monoclinic Zr2CoGa in P21/m by HSE06 -> density of states within about 0.2 eV of the Fermi level 0.497 states/eV per atom
tetragonal Mg6AuZn(100) surface in I4/mmm, 11.4 Å thick film by mBEEF -> density of states within about 0.2 eV of the Fermi level 0.398 states/eV per atom
cubic Ti3Ir(110) surface in Fm-3m, 8.8 Å thick film by r2SCAN+SOC -> density of states within about 0.2 eV of the Fermi level 1.477 states/eV per atom
monoclinic Cu2SbTe3(010) surface in Cc, 14.7 Å thick film by HSE06 -> density of states within about 0.2 eV of the Fermi level 0.336 states/eV per atom
hexagonal Y6RuSb2(10-10) surface in P-62m, 7.0 Å thick film by HSE06 -> density of states within about 0.2 eV of the Fermi level 0.856 states/eV per atom
tetragonal Y2Sc2Ge2N(100) surface in I4/mmm, 6.4 Å thick film by PBEsol -> density of states within about 0.2 eV of the Fermi level 0.822 states/eV per atom
monoclinic Mo2ReS5Te in Cm, 2D sheet, 2-layer stack by r2SCAN+D3(BJ)-ATM+SOC -> density of states within about 0.2 eV of the Fermi level 0.400 states/eV per atom
ScMoO2 in R-3m, (11-20) surface, 10.6 Å film by PBEsol (remark: doubtful: the cells may differ in a second way, such as a distortion that only some of them made, so their differences needn't come from the stated change) -> density of states within about 0.2 eV of the Fermi level 0.411 states/eV per atom